Q: What does DFT (r2SCAN) give for monoclinic LiLaReO<sub>5</sub> (C2/c)?
A: The cell volume per atom is 13 Å3/atom.

Q: What does HSEsol give for hexagonal Ba<sub>5</sub>Nb<sub>4</sub>S<sub>15</sub> (P6<sub>3</sub>/mmc)?
A: The cell volume per atom is 24 Å3/atom.

Q: What does DFT (r2SCAN) give for cubic Ba<sub>2</sub>TiNbO<sub>6</sub> (Fm-3m)?
A: The cell volume per atom is 13 Å3/atom.

Q: What does DFT (r2SCAN) give for monoclinic SrCuBS<sub>3</sub> (C2/m)?
A: The cell volume per atom is 21 Å3/atom.

Task: estimate the DFT (r2SCAN) result for tetragonal Cs<sub>5</sub>CoCl<sub>6</sub>F<sub>2</sub> (P4/mmm).
Answer: cell volume per atom 29 Å3/atom

Q: What does DFT (r2SCAN) give for monoclinic Na<sub>2</sub>RuOsO<sub>6</sub> (P2<sub>1</sub>/c)?
A: The cell volume per atom is 11 Å3/atom.

Task: estimate the r2SCAN+U result for orthorhombic lutetium chromite (Pnma).
Answer: cell volume per atom 11 Å3/atom

Q: What does DFT (r2SCAN) give for hexagonal CaCu<sub>2</sub>H<sub>2</sub> (P6/mmm)?
A: The cell volume per atom is 12 Å3/atom.

Task: estimate the DFT (r2SCAN) result for monoclinic NaLu<sub>5</sub>S<sub>8</sub> (P2/m).
Answer: cell volume per atom 23 Å3/atom

Q: What does r2SCAN+rVV10 give for rhombohedral Zr<sub>3</sub>N<sub>3</sub>SF (R-3m)?
A: The cell volume per atom is 13 Å3/atom.

Task: estimate the DFT (r2SCAN) result for monoclinic Hg<sub>3</sub>O(SO<sub>4</sub>) (Cm).
Answer: cell volume per atom 17 Å3/atom

Q: What does DFT (r2SCAN) give for Cs2Mg3SiAs4 (C222)?
A: The cell volume per atom is 29 Å3/atom.

Q: What does DFT (r2SCAN) give for monoclinic Pb<sub>2</sub>Th<sub>5</sub>O<sub>12</sub> (C2/m)?
A: The cell volume per atom is 16 Å3/atom.

Q: What does hybrid DFT (HSE06) give for rhombohedral K<sub>4</sub>PtAu<sub>2</sub> (R-3m)?
A: The cell volume per atom is 37 Å3/atom.

Q: What does r2SCAN+U give for triclinic PdVF<sub>7</sub> (P-1)?
A: The cell volume per atom is 13 Å3/atom.

Task: estimate the DFT (r2SCAN) result for UZrPN2 (P3m1).
Answer: cell volume per atom 15 Å3/atom